When a nanosheet of AgNCO (space group P21/m, monoclinic) (1 monolayer) is calculated with HISS, the computed lowest direct bandgap is 5.176 eV and the harmonic mean of the directional hole effective masses is 0.952 m_0.